clean MgO(100) surface, etch step *MgBr + HBr(g) → *MgBr-Br + H (on 1 O) (HBr splitting its H-Br bond; once the site has reacted with 1 HBr), supercell cross-section 1.41 nm² / HSE06-D3(BJ)//r2SCAN+rVV10 (remark: not checked against measurements) / adsorption energy before reaction (negative if bound): -0.80 eV